DFT results

We ran r2SCAN with semicore states on an O atom (bonded to 3 In and 1 Zn at 2.04 to 2.14 Å) in amorphous In-Zn oxide (In:Zn = 1:3) (defect-free, quenched sample 1) (remark: such values missed their lab check; a learned potential made the glass) and found that its quadrupole coupling C_Q of ¹⁷O is -1.78 MHz.

When an O atom (bonded to 2 Ga and 1 Zn; 2.72 Å from the defect) at an O vacancy holding two H (charge +2; as one H on metal and a hydroxyl; the missing O was bonded to 2 Ga and 1 Zn; nearest metals Ga at 1.7 Å, Ga at 2.1 Å, Zn at 2.2 Å, Zn at 3.3 Å and Zn at 3.5 Å) in amorphous Ga-Zn oxide (Ga:Zn = 1:1) is calculated with HSE06 on r2SCAN geometries (remark: such values missed their lab check; a learned potential made the glass), the quadrupole coupling C_Q of ¹⁷O is 5.12 MHz.

When an O atom (bonded to 1 In, 1 Ga and 1 Zn; 2.86 Å from the defect) at an O vacancy (charge 0; the missing O was bonded to 4 In; nearest metals In at 1.7 Å, In at 1.9 Å, In at 2.4 Å, In at 2.7 Å and In at 3.6 Å) in amorphous In-Ga-Zn-O (In:Ga:Zn = 2:1:1) is calculated with LAK on r2SCAN geometries (remark: such values missed their lab check; a learned potential made the glass), the quadrupole coupling C_Q of ¹⁷O is 2.49 MHz.

When an O atom (bonded to 2 In and 2 Zn; 2.86 Å from the defect) at an O vacancy (charge 0; the missing O was bonded to 2 In and 1 Zn; nearest metals Zn at 1.7 Å, In at 1.7 Å, In at 2.1 Å, In at 3.2 Å and In at 3.4 Å) in amorphous indium zinc oxide with an atomic In:Zn ratio of 1:1 is calculated with LAK on r2SCAN geometries (remark: such values missed their lab check; a learned potential made the glass), the quadrupole coupling C_Q of ¹⁷O is 1.91 MHz.